Simulation summary

Ru6Ga5P (Immm); PET-OMat-S (machine-learned potential); lowest zone-center optical phonon frequency (negative if imaginary): 48.04 1/cm